First-principles data

| formula | case | functional | remark | C_Q(⁶⁷Zn) [MHz] | quadrupolar asymmetry |
|---|---|---|---|---|---|
| a-InGaZnO₄ (low density, 5.53 g/cc) | Zn atom (bonded to 4 O at 1.95 to 2.00 Å), melt-quench model no. 1, without defects | r²SCAN | such values missed their lab check; a learned potential made the glass | -15.7 | 0.57 |